We ran GGA-PBEsol on Ag5CuSn2 (space group Pmm2, orthorhombic) (ε_[100] = -3%, uniaxial) (remark: doubtful) and found that its energy difference ΔE with respect to the unstrained lattice is 5.171 meV atom⁻¹.